Simulation summary

Compound & Case & Theory & Remark & Result \\
\hline
clean (111) surface of copper & etch step CF4(g) → CF3 (on 1 Cu) + F (on 3 Cu) (CF4 breaking its C-F bond), A = 0.88 nm² per surface cell & rev-vdW-DF2//r²SCAN+rVV10 & not checked against measurements & intrinsic activation energy (relative to the adsorbed reactant) 1.82 eV; transition-state energy relative to the separated reactants 1.70 eV; reverse activation energy 1.48 eV; highest overall barrier between any state and a later state on the energy profile 1.82 eV \\
Ge(111) with a monolayer of H (one on each outermost Ge atom) & etch step (*Ge)2GeF2 + HF(g) + NH3(g) → (*Ge)GeF3 + *GeH + NH3(g) (HF breaking the Ge-Ge back bond, with NH3 as the proton's relay; once the site has reacted with 1 HF), 1.25 nm² slab model & r²SCAN+rVV10 & this method missed its lab check on barriers & energy barrier from the adsorbed reactants to the transition state 1.45 eV; transition-state energy relative to the separated reactants 0.34 eV; backward barrier from the surface-bound products 0.74 eV \\